Within DD-RSH-CAM, a Ru dopant on a Ti site (Ru_Ti) in anatase TiO₂ (space group I4₁/amd) is found to have a distance from the Ru atom to its nearest neighbour, O (charge -2) of 2.06 Å and a displacement of the Ru atom from the lattice site (charge -2) of 0.04 Å.

Within r²SCAN, a Ru dopant on a La site (Ru_La) in A-type La₂O₃ is found to have a distance from the Ru atom to its nearest neighbour, O (charge 0) of 1.94 Å, a displacement of the Ru atom from the lattice site (charge 0) of 0.96 Å, a distance from the Ru atom to its nearest neighbour, O (charge -1) of 1.95 Å, a displacement of the Ru atom from the lattice site (charge -1) of 1.07 Å, a distance from the Ru atom to its nearest neighbour, O (charge -2) of 2.03 Å and a displacement of the Ru atom from the lattice site (charge -2) of 1.19 Å.

Within HSE06, a Ru dopant on an Al site (Ru_Al) in α-Al₂O₃ is found to have a distance from the Ru atom to its nearest neighbour, O (charge -1) of 2.06 Å, a displacement of the Ru atom from the lattice site (charge -1) of 0.08 Å, a distance from the Ru atom to its nearest neighbour, O (charge -5) of 1.97 Å and a displacement of the Ru atom from the lattice site (charge -5) of 0.92 Å.

A Ru dopant on a Li site (Ru_Li) in ferroelectric LiTaO₃ was studied in HSE06, where its distance from the Ru atom to its nearest neighbour, O (charge +2) equals 2.00 Å, its displacement of the Ru atom from the lattice site (charge +2) equals 0.33 Å, its distance from the Ru atom to its nearest neighbour, O (charge +1) equals 2.08 Å, its displacement of the Ru atom from the lattice site (charge +1) equals 0.40 Å, its distance from the Ru atom to its nearest neighbour, O (charge -1) equals 2.08 Å and its displacement of the Ru atom from the lattice site (charge -1) equals 0.40 Å.

Within r²SCAN, Ru on Y's site in rhombohedral YOF (space group R-3m) is found to have a distance from the Ru atom to its nearest neighbour, O (charge -3) of 2.08 Å and a displacement of the Ru atom from the lattice site (charge -3) of 1.24 Å.

Within r²SCAN, a Ru interstitial defect (Ruᵢ) in ferroelectric LiNbO₃ (space group R3c) (remark: the guest may have taken a host atom's site) is found to have a distance from the Ru atom to its nearest neighbour, O (charge +5) of 1.92 Å, a distance from the Ru atom to its nearest neighbour, O (charge +4) of 1.92 Å, a distance from the Ru atom to its nearest neighbour, O (charge +3) of 2.01 Å and a distance from the Ru atom to its nearest neighbour, O (charge +2) of 2.08 Å.

A Ru dopant on a Nb site (Ru_Nb) in B-Nb₂O₅ was studied in HSE06, where its distance from the Ru atom to its nearest neighbour, O (charge +3) equals 1.68 Å, its displacement of the Ru atom from the lattice site (charge +3) equals 0.21 Å, its distance from the Ru atom to its nearest neighbour, O (charge +2) equals 1.72 Å, its displacement of the Ru atom from the lattice site (charge +2) equals 0.15 Å, its distance from the Ru atom to its nearest neighbour, O (charge +1) equals 1.70 Å and its displacement of the Ru atom from the lattice site (charge +1) equals 0.13 Å.

Within DD-RSH-CAM, a Ru dopant on a Cu site (Ru_Cu) in cubic Cu₂O (space group Pn-3m) (remark: this charge state isn't settled) is found to have a distance from the Ru atom to its nearest neighbour, O (charge +3) of 1.93 Å, a displacement of the Ru atom from the lattice site (charge +3) of 0.01 Å, a distance from the Ru atom to its nearest neighbour, O (charge +1) of 1.95 Å, a displacement of the Ru atom from the lattice site (charge +1) of 0.00 Å, a distance from the Ru atom to its nearest neighbour, O (charge 0) of 1.97 Å and a displacement of the Ru atom from the lattice site (charge 0) of 0.00 Å.